Calculated properties

At the vdW-DF2 level, Sc8Ir2CuAu3In2 in Pm (remark: doubtful: it includes the strain energy of another functional's geometry) shows an energy of mixing from Sc4IrCu2In and Sc4IrAu2In in the R-3m structure of 2.398 meV/atom.